Calculations on MgHf2Co2Ir2Al [P-4m2] with r²SCAN yield a bulk resistivity times mean free path along the axis where the product is largest of 20.8 ×10⁻¹⁶ Ω m².
Calculations on Zr2AsTe2 [R-3m] with r2SCAN+rVV10 yield a Re(ε) at 633 nm of 7.8 and an imaginary dielectric function ε_2(633 nm) of 13.
Calculations on LaYRh6B4 [Pmmm, #47] with r²SCAN yield a ratio of absorption cross-section to particle volume for a small sphere suspended in water at wavelengths of 400 to 700 nm of 17 μm²/μm³ and a ratio of absorption cross-section to particle volume for a small sphere suspended in water at wavelengths of 700 to 1350 nm of 4.2 μm²/μm³.
With r2SCAN+rVV10, we obtain for La4P3 [R-3m] a computed energy band gap of 0.00 eV.